* Ru2PtAgAl (space group I4mm, #107), +4.5% [110] uniaxial strain, lateral dimensions fixed: PBEsol density of states within about 0.2 eV of the Fermi level 1.180 states/eV per atom, uniaxial stress, positive in tension 13.13 GPa
* SmNd (space group P6_3/mmc, #194): PBEsol density of states within about 0.2 eV of the Fermi level 6.852 states/eV per atom, spin polarisation near the Fermi level 83.10 %, largest spin moment on one atom 6.079 μB
* Sc2AuAlGe2 (space group Pmm2, #25): rSCAN density of states within about 0.2 eV of the Fermi level 0.417 states/eV per atom
* TiTaRuCo5 (space group Pmm2, #25), (100) biaxial strain, ε = +2%: r2SCAN density of states within about 0.2 eV of the Fermi level 0.979 states/eV per atom, energy relative to the unstrained cell 10.36 meV/atom, mean in-plane stress, positive in tension 6.861 GPa
* ZrMoN2 (space group R-3m, #166), +3.6% shear deformation between [11-20] and [0001]: PBE density of states within about 0.2 eV of the Fermi level 0.548 states/eV per atom, mean Fermi velocity 4.719 10⁵ m/s, energy relative to the unstrained cell 8.564 meV/atom, shear stress 6.839 GPa
* B2 RuTa: revPBE density of states within about 0.2 eV of the Fermi level 1.556 states/eV per atom, mean Fermi velocity 3.341 10⁵ m/s
* Heusler AuAgZn2: PBEsol+SOC density of states within about 0.2 eV of the Fermi level 0.245 states/eV per atom, mean Fermi velocity 13.62 10⁵ m/s
* iron monoantimonide (FeSb) (space group P6_3/mmc, #194): PBE (remark: not the ground state) density of states within about 0.2 eV of the Fermi level 1.169 states/eV per atom, mean Fermi velocity 2.571 10⁵ m/s, spin polarisation near the Fermi level -51.32 %, largest spin moment on one atom 2.102 μB
* Ge2Sn (space group Imm2, #44): r2SCAN (remark: doubtful) density of states within about 0.2 eV of the Fermi level 0.018 states/eV per atom
* KWN2F (space group P4/mmm, #123): r2SCAN density of states within about 0.2 eV of the Fermi level 0.289 states/eV per atom
* PdNi3SiGe3 (space group Pm), +2.4% uniaxial strain along [100]: PW91 density of states within about 0.2 eV of the Fermi level 0.311 states/eV per atom
* LiPdGa2 (space group Fm-3m, #225): PBE density of states within about 0.2 eV of the Fermi level 0.257 states/eV per atom, mean Fermi velocity 10.12 10⁵ m/s
* GePb2C2 (space group R3m, #160), at 6 GPa: r2SCAN+SOC density of states within about 0.2 eV of the Fermi level 0.268 states/eV per atom
* Ag2CuSn (space group P2_1/m, #11), (001) biaxial strain, ε = -1.2%: PBE (remark: doubtful: the k-mesh, or the interpolation on it, may be too coarse) density of states within about 0.2 eV of the Fermi level 0.260 states/eV per atom
* WV3Si2Ge2 (space group Pm, #6): optB88-vdW density of states within about 0.2 eV of the Fermi level 0.659 states/eV per atom
* Si4GeCSn2 (space group Cm, #8), (001) biaxial strain, ε = -0.75%: r2SCAN density of states within about 0.2 eV of the Fermi level 0.082 states/eV per atom, energy relative to the unstrained cell 1.328 meV/atom, mean in-plane stress, positive in tension -1.297 GPa
* Hf2Nb2CrN5 (space group I4/mmm, #139), under biaxial strain of +2.4% in the (001) plane, other dimensions fixed: PBEsol density of states within about 0.2 eV of the Fermi level 0.438 states/eV per atom, spin polarisation near the Fermi level 3.72 %, largest spin moment on one atom 2.559 μB, mean in-plane stress, positive in tension 14.52 GPa
* ordered EuGa0.5Al1.5 (space group R-3m, #166), (0001) biaxial strain, ε = -1.5%: PBE (remark: doubtful) density of states within about 0.2 eV of the Fermi level 1.100 states/eV per atom, spin polarisation near the Fermi level 62.68 %
* TaPt2Te6 (space group C2/m), at 3 GPa: r2SCAN+rVV10 density of states within about 0.2 eV of the Fermi level 0.442 states/eV per atom
* MnFe2Co2 (space group Imm2), -3% uniaxial strain along [100]: PBEsol (remark: doubtful) density of states within about 0.2 eV of the Fermi level 1.538 states/eV per atom, spin polarisation near the Fermi level 2.88 %, largest spin moment on one atom 1.335 μB, energy relative to the unstrained cell 9.055 meV/atom, uniaxial stress, positive in tension -11.26 GPa
* YCd3 (space group Fm-3m, #225), at 4 GPa: r2SCAN+rVV10 density of states within about 0.2 eV of the Fermi level 0.283 states/eV per atom, mean Fermi velocity 9.309 10⁵ m/s
* TiNb2N3 (space group P-3m1, #164): PBEsol density of states within about 0.2 eV of the Fermi level 0.427 states/eV per atom
* ordered TaAs0.5P0.5 (space group Imm2, #44), (001) biaxial strain, ε = -1.5%: PBE density of states within about 0.2 eV of the Fermi level 0.136 states/eV per atom, energy relative to the unstrained cell 8.585 meV/atom, mean in-plane stress, positive in tension -5.479 GPa
* RuPtNiAl3 (space group P4mm, #99): SCAN density of states within about 0.2 eV of the Fermi level 0.268 states/eV per atom
* C15 CaRh2: WC density of states within about 0.2 eV of the Fermi level 1.068 states/eV per atom
* Ti2NbMoC4 (space group R3m, #160): PBE density of states within about 0.2 eV of the Fermi level 0.394 states/eV per atom
* RuPBr (space group P-6m2, #187), at 0.5 GPa: LDA density of states within about 0.2 eV of the Fermi level 1.030 states/eV per atom, spin polarisation near the Fermi level -16.68 %, largest spin moment on one atom 1.405 μB
* CSi3 (space group R3m, #160): r2SCAN density of states within about 0.2 eV of the Fermi level 0.169 states/eV per atom, mean Fermi velocity 6.596 10⁵ m/s
* zirconium nitride (ZrN) (space group P6_3/mmc, #194): LAK density of states within about 0.2 eV of the Fermi level 0.272 states/eV per atom, mean Fermi velocity 4.517 10⁵ m/s
* MgReN2 (space group P6_3/mmc, #194): PBEsol density of states within about 0.2 eV of the Fermi level 0.715 states/eV per atom
* BiVN2F2 (space group Cmmm), +2.25% shear strain between [001] and [100]: LDA density of states within about 0.2 eV of the Fermi level 0.471 states/eV per atom, spin polarisation near the Fermi level 40.96 %, largest spin moment on one atom 0.946 μB, energy relative to the unstrained cell 1.631 meV/atom, shear stress 1.753 GPa
* YAl2Ge2 (space group P-3m1, #164): PBEsol density of states within about 0.2 eV of the Fermi level 0.307 states/eV per atom, Drude plasma energy (mean over directions) 4.741 eV, Drude plasma energy (in the basal plane) 5.650 eV, Drude plasma energy (along c) 1.894 eV, resistivity times mean free path, ρλ (mean over directions) 17.79 10⁻¹⁶ Ω m², resistivity times mean free path, ρλ (in the basal plane) 12.72 10⁻¹⁶ Ω m²